Calculated properties

Task: estimate the DFT (r2SCAN) result for an Y2AsS(10-17) slab (R-3m, No. 166).
Answer: surface energy 0.98 J/m2